Computed values

According to PET-OMAD-S (machine-learned potential), CdPb3Se4 in Pm-3m (remark: doubtful: the cell and its end members may not have kept one structure) has an alloy formation enthalpy from the Fm-3m parent compounds PbSe and CdSe of 35.81 meV atom⁻¹. According to DFT-LDA, V$_{\mathrm{Cu}}^{0}$ (next to 8 Al and 6 Cu) in IrCu$_5$Al$_6$ in #47 (24-atom supercell, referenced to the pure elements) (remark: doubtful: it includes the strain energy of another functional's geometry) has a ΔE$_f$ of 0.52 eV.